First-principles data

As measured, V2N (P-31m) has a formation enthalpy of -264.5 kJ/mol, or -0.9138 eV/atom (298 K). r2SCAN gives beta-V2N (space group P-31m) an enthalpy of formation of -1.10 eV atom⁻¹.